DFT results

| compound | symmetry | system | theory | result |
|---|---|---|---|---|
| NbRu₂Pt | No. 123 | shear strain of +1.12% between the [100] and [001] directions | HSE | min. optical phonon freq. at Γ (imag. as negative) 120.2 cm-1 |
| SrCaPt₃Zn | No. 160 | - | GGA-PBEsol | min. optical phonon freq. at Γ (imag. as negative) 75.57 cm-1 |
| NbRuRhCu | No. 47 | - | MACE-MPA-0 (machine-learned potential) | min. optical phonon freq. at Γ (imag. as negative) 132.7 cm-1 |
| W₅Pb | No. 65 | - | r²SCAN | min. optical phonon freq. at Γ (imag. as negative) 27.10 cm-1 |
| Ga3AlN3Sb | Cm | +2.4% biaxial strain in the (001) plane | PET-OMat-S (machine-learned potential) | min. optical phonon freq. at Γ (imag. as negative) 103.5 cm-1 |
| LiCa₂AgCl₆ | No. 146 | - | PET-MAD-S 1.6 (machine-learned potential) | min. optical phonon freq. at Γ (imag. as negative) 56.21 cm-1 |
| Mn₂N | No. 194 | +3.6% equibiaxial strain in (0001) | vdW-DF | min. optical phonon freq. at Γ (imag. as negative) 154.3 cm-1 |
| TiNbPtAl₅ | No. 25 | - | PET-OMat-S (machine-learned potential) | min. optical phonon freq. at Γ (imag. as negative) 93.05 cm-1 |
| Zr4RhCu | Cmmm | - | r²SCAN | min. optical phonon freq. at Γ (imag. as negative) 76.70 cm-1 |
| Hg2Mg2Se3Te | P-4m2 | +1.6% biaxial strain in the (100) plane, other dimensions held | PET-MAD-S 1.6 (machine-learned potential) | min. optical phonon freq. at Γ (imag. as negative) 19.46 cm-1 |
| NbNiCu | I4mm | - | MACE-MPA-0 (machine-learned potential) | min. optical phonon freq. at Γ (imag. as negative) 171.7 cm-1 |
| antiperovskite Sc₃InN | - | -1% [111] uniaxial strain | PET-MAD-S 1.6 (machine-learned potential) | min. optical phonon freq. at Γ (imag. as negative) 149.2 cm-1 |
| Sb₂S₃ | No. 14 | - | r2SCAN+D3(BJ) | min. optical phonon freq. at Γ (imag. as negative) 28.56 cm-1 |
| LiVCoAl | No. 216 | -1.2% equibiaxial strain in (001) | PET-OMat-S (machine-learned potential) | min. optical phonon freq. at Γ (imag. as negative) 233.7 cm-1 |
| CdAgPt₂In₂ | No. 115 | - | GGA-PBEsol | min. optical phonon freq. at Γ (imag. as negative) 61.59 cm-1 |
| Cs₃Nb₂BiO₉ | No. 164 | - | MACE-MPA-0 (machine-learned potential) | min. optical phonon freq. at Γ (imag. as negative) -202.0 cm-1 |
| SrCdH₂O₂F₂ | No. 6 | - | GGA-PBEsol | min. optical phonon freq. at Γ (imag. as negative) 63.81 cm-1; direction-averaged optical dielectric constant 2.766; mean long-wavelength refractive index 1.663 |
| La₂Zn₂AsSbO₂ | No. 99 | +2.4% equibiaxial strain in (001) | HSE | min. optical phonon freq. at Γ (imag. as negative) 49.61 cm-1 |
| Ni₂AuCu | No. 123 | - | PET-OMat-S (machine-learned potential) | min. optical phonon freq. at Γ (imag. as negative) 125.0 cm-1 |
| SrLaGa₄ | No. 119 | - | PET-MAD-S 1.6 (machine-learned potential) | min. optical phonon freq. at Γ (imag. as negative) 33.83 cm-1 |
| TiSe3 | P21/m | +1.2% shear strain between [010] and [100] | rVV10 | min. optical phonon freq. at Γ (imag. as negative) 39.68 cm-1 |
| ordered Sn₀.₅Si₀.₁₂₅Ge₀.₃₇₅ | No. 8 | +1% [001] uniaxial strain | r²SCAN | min. optical phonon freq. at Γ (imag. as negative) 41.39 cm-1 |
| KRhTe₂ | No. 164 | - | PET-MAD-S 1.6 (machine-learned potential) | min. optical phonon freq. at Γ (imag. as negative) 87.97 cm-1; lattice thermal conductivity (κ_xx + κ_yy + κ_zz)/3 at 300 K 5.240 W/(m·K); lattice thermal conductivity perpendicular to the c axis at 300 K 6.804 W/(m·K); phonon thermal conductivity along the c-axis at 300 K 2.112 W/(m·K); direction-averaged lattice contribution to the thermal conductivity at 300 K with every element isotopically pure 5.349 W/(m·K) |
| CaMgPd₂Ge₂ | No. 164 | - | PET-OMAD-S (machine-learned potential) | min. optical phonon freq. at Γ (imag. as negative) 81.15 cm-1 |